rev-vdW-DF2 gives a Sn substitutional on Re in ReSTe (space group F-43m) (1 in 16) (remark: doubtful: the moment doesn't fit the electron count, so bands are partly filled on this k-mesh) a total magnetization of the cell of 1.749 μB and a largest atomic spin magnetic moment of 0.441 μB.